{"compound": "Si at the Σ5 (210)[001] symmetric tilt grain boundary in fcc Al", "system": "substituting for Al 1.3 Å from the boundary plane, one solute atom per 0.89 nm²", "method": "r²SCAN", "remark": "this method missed its lab check", "E_seg relative to a substitutional site in bulk Al (negative if bound) [eV]": -0.34}